Calculated properties

| Crystal | System | Functional | Remark | Result |
|---|---|---|---|---|
| AlEt3 adsorbed on bare wurtzite ZnO(10-10) | coverage 0.75 per nm², intact | r2SCAN+rVV10 | - | adsorbate net charge from Bader analysis 0.30 e; adsorption-induced vacuum level shift -0.38 eV |
| clean CoSi<sub>2</sub>(111) surface with Si–Co–Si trilayer termination | surface Co atom (bonded to 7 Si, and to Ta of the adsorbate; 0.4 Å below the adsorbate-free surface's top heavy atom) beside intact adsorbed TaF5, θ = 0.91 nm⁻² | r2SCAN ΔSCF on r2SCAN+rVV10 geometries | its lab check passed, but had no case like this; partly dissociated, with a bond stretched by over 18% | XPS chemical shift of Co 2p3/2 from the substrate component 0.39 eV; initial-state contribution to the Co 2p3/2 core-level shift relative to the substrate peak 0.44 eV; final-state contribution to the Co 2p3/2 core-level shift relative to the substrate peak -0.05 eV |
| SiO<sub>2</sub>(101) (α-cristobalite, 4.9 single silanols/nm²) | band of the Si-O stretch of O bonded to Si and Zr (mixed with the Zr-O stretch of O bonded to Si and Zr; one mode per cell) at the reacting site after the step O-SiMe3* + ZrCl4 → O-ZrCl3* + SiMe3Cl (earlier: SiMe3(NMe2) binds at O-H and loses NMe2 as HNMe2), cell area 1.6 nm² | r2SCAN+rVV10 | not checked against measurements; the product may have lower forms | IR intensity per cell with the field normal to the surface 450 km/mol |
| OH-terminated m-HfO<sub>2</sub>(-111) (terminal OH: 2.3 nm⁻², bridging OH: 2.3 nm⁻²) | Hf atom (in C16H41HfN4; bonded to 4 N, and to O of the surface) of reacted Hf(NEt2)4 (turned into C16H41HfN4 (with H from the slab, on O)), θ = 0.57 nm⁻² | r2SCAN ΔSCF on r2SCAN+rVV10 geometries | not checked against measurements; other products may be lower; less sure for a transition metal in a compound | core-level Hf 4f7/2 binding-energy shift (relative to Hf bonded to 4 N in gaseous Hf(NEt2)4) 0.05 eV; initial-state part of the Hf 4f7/2 shift (relative to Hf bonded to 4 N in gaseous Hf(NEt2)4) 0.84 eV; final-state (screening) part of the Hf 4f7/2 shift (relative to Hf bonded to 4 N in gaseous Hf(NEt2)4) -0.79 eV |
| organosilicate glass (SiCOH) with CH3/Si = 1/3 (Si<sub>30</sub>C<sub>10</sub>O<sub>55</sub>H<sub>30</sub> model) | reaction Si-CH3 + HBr → Si-Br + CH4 of one molecule with one Si-CH3 bond, one site picked for a low-lying product, d(Si–C) = 1.84 Å, attacked Si bound to 3 O + 1 C, leaving C to 3 H + 1 Si, ∠Si–C–X = 111°, 111°, 111° | rev-vdW-DF2 on r2SCAN+rVV10 geometries | not checked against measurements; the glass is a bond-switching model | energy of the molecular precursor state relative to the gas-phase molecule plus the empty glass -0.47 eV |
| β-Si<sub>3</sub>N<sub>4</sub>(0001) surface with 6.0 Cl atoms and 6.0 NH groups per nm² | etch step (*N)2(*NH)SiCl + H2O(g) → (*N)(*NH)SiCl(OH) + *NH (H2O breaking the Si-N back bond (to *N)), 1.50 nm² surface cell | HSE06-D3(BJ)//r2SCAN+rVV10 with a CCSD(T) cluster correction | r2SCAN+rVV10 missed its lab check on barriers | E<sub>a</sub> (from the adsorbed state) 2.52 eV; transition-state energy relative to the separated reactants 2.38 eV; reverse barrier height 1.76 eV |
| cubic CdTe | Mo at the Cd position, spin magnetic moments of 3 and 4 μB in charge states +1 and 0, respectively | HISS | such barriers missed their lab check, and real ones can be far lower | Marcus-theory energy barrier to electron capture, initial charge +1 0.34 eV; hole capture barrier from Marcus theory (initial charge state 0) 0.19 eV |
| amorphous InZnO_x (In/Zn = 5/1) | O atom (neighbours Zn at 2.09 Å (which has 4 O), In at 2.11 Å (5 O), Zn at 2.15 Å (5 O), In at 2.17 Å (6 O)), pristine, quenched model 3, 1 eV broadening, energies calibrated against the measured ZnO peak | r2SCAN with half a core hole | not checked against measurements; a learned potential made the glass | O K-edge XANES peak height (absolute cross section, peak 1 of 3) 0.96 Mb; peak absorption cross section at the oxygen K edge (2nd peak out of 3) 1.23 Mb; O K-edge absorption cross section at the 3rd of 3 peaks 0.75 Mb |
| reaction Ti(CH3)Cl3* → Ti(CH2)Cl3* + H* on Al-terminated γ-TiAl(110) precovered with 8.8 CH3 per nm² | surface cell area 1.37 nm² | optB88-vdW//rev-vdW-DF2 | the same calculation in rev-vdW-DF2 missed its lab check on clean surfaces' barriers; the surface itself rearranges; the layer has a lower arrangement that the search missed; the search may have missed a lower arrangement of the layer; may include a further rebuilding of the surface; the layer is metastable; only an estimate, as no saddle converged | activation energy (E<sub>a</sub>) relative to the adsorbed reactant state 1.29 eV |
| organosilicate glass (SiCOH) with one methyl group to each Si (modelled as Si22C22O33H66) | reaction Si-CH3 + HBr → Si-Br + CH4 of one molecule with one Si-CH3 bond, at the bond with the lowest transition state found | rev-vdW-DF2 on r2SCAN+rVV10 geometries | barely checked against measurements; the glass is a bond-switching model; probably about 0.2 eV too low, to judge by coupled cluster on molecules | E<sub>a</sub> (from the molecule's lowest state next to the bond) 1.31 eV |
| amorphous GaZnO_x (Ga/Zn = 2/1) | O vacancy holding one H (charge 0; as H on metal; the missing O was bonded to 2 Ga and 1 Zn; nearest metals Ga at 1.7 Å, Ga at 1.9 Å, Zn at 2.0 Å, Zn at 3.1 Å and Ga at 3.3 Å) | LAK on r2SCAN geometries | not checked against measurements; a learned potential made the glass; it may ionize in a larger cell; this form is never the stable one in HSE06 | root-mean-square width of the entire electron spin resonance spectrum arising from indium, gallium and hydrogen hyperfine interactions 123.3 mT; rms width of the whole ESR spectrum from In, Ga and H hyperfine coupling with the dominant nucleus omitted 9.6 mT; spin delocalization (participation ratio, fraction of the ~170-atom cell) 0.026 |
| wurtzite AlN with Sr on 12.5% of the cation sites and Ti on 12.5% of the cation sites | stress-free, one quasi-random Al36Sr6Ti6N48 cell, uniform polarization reversal through the layered hexagonal structure | PBEsol | not checked against measurements | polarization reversal barrier 174.3 meV per formula unit; energy difference between the reversed and initial states at fixed dopant positions -5.0 meV per formula unit; half the switched polarization along c 122.0 μC cm⁻² |